Cl interstitial in amorphous In-Ga-Zn-O (In:Ga:Zn = 1:2:1), at a site where it is a chloride anion at net charge -1, Cl bound to neighboring Zn at 2.41 Å and Ga at 2.43 Å, electron chemical potential at the CBM, μ_Cl = ½μ(Cl2) / r²SCAN (remark: a learned potential made the glass; not checked against measurements; one site in one model; includes a lasting rearrangement of the glass) / defect formation energy, q = -1: -0.68 eV
GaAl7N8 (Cm), Hf_Al defect, ordered alloy, Wyckoff position 4b, coordinated by 4 N at an average distance of 1.89 Å / HSE06 (remark: a lower state may be missing; this method missed its lab check on levels) / emission linewidth at 300 K for hole capture by the 0 charge state: 0.70 eV
amorphous In-Ga-Zn-O (In:Ga:Zn = 3:1:2), O atom (bonded to 2 In and 1 Ga; 2.60 Å from the defect) at an O vacancy (charge 0; the missing O was bonded to 2 In, 1 Ga and 1 Zn; nearest metals In at 1.5 Å, In at 1.7 Å, Ga at 2.3 Å, Zn at 2.9 Å and Ga at 3.4 Å) / r²SCAN (remark: not checked against measurements; a learned potential made the glass; includes a lasting rearrangement of the glass; with the core hole its sign may differ) / initial-state O 1s core-level shift (CLS) from the mean O binding energy in the defect-free film: 0.50 eV / O 1s binding energy shift without final-state effects, relative to the same atom in the absence of the defect: 0.27 eV
isolated Al adatom on the bare GaN(10-10) surface / rev-vdW-DF2 (remark: the same calculation in r2SCAN+rVV10 missed its lab check on metal adatoms) / adatom binding energy relative to the free atom (negative = bound): -2.898 eV